First-principles data

La2RhSn2 (C2/m)
functional: r²SCAN
reflectance at 450 nm: 46 %
reflectance at 550 nm: 48 %
reflectance at 633 nm: 45 %
reflectance at 650 nm: 45 %

MgAu8Sn2 (Immm)
functional: r²SCAN
reflectance at 450 nm: 67 %
reflectance at 550 nm: 72 %
reflectance at 633 nm: 76 %
reflectance at 650 nm: 77 %

MnB (I41/amd)
functional: r²SCAN
reflectance at 450 nm: 50 %
reflectance at 550 nm: 55 %
reflectance at 633 nm: 55 %
reflectance at 650 nm: 55 %

Ca2MgPd3Sn4 (P-4m2)
functional: r²SCAN
reflectance at 450 nm: 32 %
reflectance at 550 nm: 57 %
reflectance at 633 nm: 70 %
reflectance at 650 nm: 71 %

La2Pd3Ga2 (Cmcm)
functional: r²SCAN
reflectance at 450 nm: 47 %
reflectance at 550 nm: 48 %
reflectance at 633 nm: 52 %
reflectance at 650 nm: 54 %

La3Mg3AuTl2 (P-62m)
functional: r²SCAN
reflectance at 450 nm: 54 %
reflectance at 550 nm: 57 %
reflectance at 633 nm: 60 %
reflectance at 650 nm: 59 %

BaCa2LaIr (P4/mmm)
functional: r²SCAN
reflectance at 450 nm: 56 %
reflectance at 550 nm: 49 %
reflectance at 633 nm: 48 %
reflectance at 650 nm: 47 %

Zr2TiZnC (P4/mmm)
functional: r²SCAN
reflectance at 450 nm: 51 %
reflectance at 550 nm: 49 %
reflectance at 633 nm: 49 %
reflectance at 650 nm: 50 %

Pd7Al3 (C2/m)
functional: r²SCAN
reflectance at 450 nm: 57 %
reflectance at 550 nm: 60 %
reflectance at 633 nm: 61 %
reflectance at 650 nm: 61 %

Ti6MnRu5 (Immm)
functional: r²SCAN
reflectance at 450 nm: 61 %
reflectance at 550 nm: 63 %
reflectance at 633 nm: 59 %
reflectance at 650 nm: 58 %

La2Pd3Sn2 (C2/m)
functional: r²SCAN
reflectance at 450 nm: 51 %
reflectance at 550 nm: 51 %
reflectance at 633 nm: 55 %
reflectance at 650 nm: 56 %

Li2PtGa2 (R-3m)
functional: r²SCAN
reflectance at 450 nm: 44 %
reflectance at 550 nm: 62 %
reflectance at 633 nm: 61 %
reflectance at 650 nm: 62 %